Simulation summary

MoF$_{6}$ adsorbed on a bare GaAs(110) slab, adsorbed as the whole molecule, 0.74 per square nanometre by r2SCAN+rVV10 => shortest bond from adsorbate Mo to surface As 2.86 Å, largest change in Mo-F bond length on adsorption 0.146 Å